Simulation summary

Q: What does isotropic Eliashberg theory in r²SCAN give for intermetallic La$_{10}$Dy$_2$Al$_3$Sn (Pm)?
A: The superconducting temperature by isotropic Eliashberg theory is 2.2 K.

Task: estimate the r²SCAN+rVV10 result for AlVO4 (Cmcm).
Answer: theoretical least direct gap 3.54 eV

Q: What does PBEsol give for lithium calcium orthosilicate (Li$_2$CaSiO$_4$) (I$\bar{4}$2m)?
A: The formation energy is -2.75 eV per atom.

Q: What does HSE06 give for PtSnTe (Pca21)?
A: The theoretical band gap is 0.18 eV.